Calculated properties

Calculations on SiH2Cl on Si-terminated tetragonal MoSi2(112) with 16.9 preadsorbed Si atoms/nm² (periodic surface cell of 1.24 square nanometres) with rev-vdW-DF2 (remark: the surface itself rearranges; the layer rearranges into a lower form than its reference; the layer has a lower arrangement that the search missed) yield a shortest Si-Si bond length at the adsorbate/surface interface of 2.34 angstrom, an intra-adsorbate Si–H bond length of 1.49 angstrom and an intra-adsorbate Si–Cl bond length of 2.09 angstrom.
With rev-vdW-DF2, we obtain for SiCl2I adsorbed on Si-terminated C49-TiSi2(021) (axes a < c < b) (remark: the surface itself rearranges; a bond is so stretched that an adsorbate may be little more than its pieces; some starts fell apart, so it may be short-lived) a shortest Si-Si bond length at the adsorbate/surface interface of 2.30 angstrom, a shortest Si–Ti bond length between adsorbate and surface of 2.59 angstrom, a shortest Cl–Ti bond length between adsorbate and surface of 2.65 angstrom, a shortest I–Si bond length between adsorbate and surface of 2.51 angstrom, a shortest I–Ti bond length between adsorbate and surface of 3.19 angstrom and a maximum Cl-Si bond length within the adsorbate of 2.25 angstrom.